AlCNi$_{3}$ (Pm$\bar{3}$m, cubic), uniaxial [110] strain of +4.5%; PBE; density of states within about 0.2 eV of the Fermi level: 0.432 states/eV per atom